Calculated properties

compound; space group; functional; splitting between the lowest and next conduction bands at the conduction band minimum [eV]; minimum energy spacing between the highest and second-highest valence bands near the band edge [eV]; smallest principal effective mass of holes [m0]; mh* along the heaviest direction [m0]; splitting between the spin-up and spin-down valence band maxima [eV]; vertical energy spacing from the valence band edge to the next band below [eV]
orthorhombic lanthanum indate; -; r²SCAN+rVV10; 1.82; 0.00; 0.72; 6.00; 0.00; 0.15
cadmium zinc oxide (CdZn₂O₃); Cc; r2SCAN; 4.69; 0.00; 1.34; 2.12; 0.00; 0.02